DFT results

According to DFT-PBEsol, the (10-10) surface of CrPdAs in P-62m (22.4 Å film) has a specific surface energy of 1.27 J m-2. According to optB88-vdW, the (001) surface plane of orthorhombic niobium platinum germanide NbPtGe in #62 (15.0 Å thick film) (remark: doubtful: it includes the strain energy of another functional's geometry) has a specific surface energy of 1.75 J m-2. At the PET-OMat-S (machine-learned potential) level, the (001) surface plane of orthorhombic BaNiGa2 intermetallic in #63 (7.1 Å thick film) shows a specific surface energy of 0.65 J m-2. At the SOGGA level, the (110) surface of MoPt2Cu in P4/mmm (7.8 Å film) (remark: doubtful: it includes the strain energy of another functional's geometry) shows a specific surface energy of 2.82 J m-2. According to DFT-PBEsol, the (10-10) surface of Ca2PbBr6 in P-31m (12.6 Å film) has a specific surface energy of 0.33 J m-2. According to hybrid DFT (HSE06), the (100) surface plane of orthorhombic YRu2CP in #63 (7.5 Å thick film) (remark: doubtful: it includes the strain energy of another functional's geometry) has a specific surface energy of 2.27 J m-2. At the DFT (r2SCAN) level, the (11-20) surface plane of rhombohedral CaLaAsSe in #160 (10.7 Å thick film) shows a specific surface energy of 1.05 J m-2. At the HISS level, the (110) surface plane of cubic ruthenium monohydride (RuH) in #225 (9.8 Å thick film) (remark: doubtful: it includes the strain energy of another functional's geometry) shows a specific surface energy of 2.57 J m-2. At the DFT-PBEsol level, the (11-20) surface of CsBiSTe in R3m (10.9 Å film) shows a specific surface energy of 0.33 J m-2. At the DFT-PBEsol level, the (100) surface plane of tetragonal Sr2Cu2CoO2S2 in #139 (3.8 Å thick film) shows a specific surface energy of 0.80 J m-2. According to DFT (LDA), the (11-20) surface of MoAs in P-6m2 (8.3 Å film) (remark: doubtful: it includes the strain energy of another functional's geometry) has a specific surface energy of 2.24 J m-2. According to PET-MAD-S 1.6 (machine-learned potential), the (110) surface of SrPbSe2 in P4/mmm (9.2 Å film) has a specific surface energy of 0.36 J m-2. At the DFT-PBEsol level, the (100) surface plane of tetragonal RuRh8 intermetallic in #139 (4.0 Å thick film) shows a specific surface energy of 2.83 J m-2. According to PET-OMat-S (machine-learned potential), the (010) surface of La5Sn2Ge in Pbam (6.3 Å film) has a specific surface energy of 0.78 J m-2. According to DFT (r2SCAN), the (010) surface of CuInSTe in Cc (8.2 Å film) has a specific surface energy of 0.39 J m-2. According to PET-OMat-S (machine-learned potential), the (100) surface plane of tetragonal MgPt2Al intermetallic in #139 (6.1 Å thick film) has a specific surface energy of 1.30 J m-2. At the PET-MAD-S 1.6 (machine-learned potential) level, the (100) surface plane of tetragonal Cs2SnCl2At2 in #139 (11.1 Å thick film) shows a specific surface energy of 0.14 J m-2. At the EAM (force field) level, the (001) surface of Ti3W in Cmcm (6.6 Å film) shows a specific surface energy of 1.61 J m-2. According to DFT (r2SCAN), the (001) surface plane of monoclinic tantalum vanadium carbide Ta2V2C3 in #12 (10.0 Å thick film) has a specific surface energy of 2.39 J m-2. At the r2SCAN+rVV10 level, the (110) surface plane of tetragonal zirconium nickel gallium antimonide Zr2Ni2GaSb in #122 (6.3 Å thick film) shows a specific surface energy of 2.18 J m-2. At the DFT-PBEsol level, the (100) surface plane of tetragonal Ti2Ga5 intermetallic in #127 (9.0 Å thick film) shows a specific surface energy of 1.69 J m-2. According to SOGGA, the (010) surface plane of monoclinic copper cadmium aluminum telluride CuCdAlTe3 in #8 (4.3 Å thick film) (remark: doubtful: it includes the strain energy of another functional's geometry) has a specific surface energy of 0.32 J m-2. According to DFT (r2SCAN), the (110) surface plane of monoclinic Tl2TeCl2Br4 in #12 (11.9 Å thick film) has a specific surface energy of 0.05 J m-2. At the MEAM (force field) level, the (001) surface plane of tetragonal CoCu2 intermetallic in #139 (11.0 Å thick film) shows a specific surface energy of 1.39 J m-2.